[vdW-DF-cx] MoAl, slab model of the (100) surface, approximately 8 Å thick: computed band gap = 0.00 eV